crystal & symmetry & system & theory & remark & gallium-69 contact hyperfine constant [MHz] & anisotropic part (A∥ − a_iso)/2 of the ⁶⁹Ga hyperfine interaction [MHz] \\
\hline
wurtzite GaN & P63mc & Fe on Ga's site next to interstitial N, charge 0, spin 2, about Cs symmetry, nucleus: Ga with 4 N at 1.86 to 1.92 Å, 3.49 Å from the atom with the most spin & r²SCAN on HSE06 geometries & the isotropic part lacks core polarization; in a test radical the isotropic part was over 25% off the all-electron value & -15.1 & -1.54 \\
beta-Ga2O3 & - & complex of Ga-site Be and Ga-site Sn, charge +1, spin 1/2, on the Ga site with 4 O at a mean 1.84 Å and the Ga site with 6 O at a mean 2.00 Å, about Cs symmetry, nucleus: Ga with 6 O at 1.94 to 2.09 Å, 4.18 Å from the atom with the most spin, mean of 2 alike & PBEsol on HSE06 geometries & the isotropic part lacks core polarization & -9.04 & 0.21 \\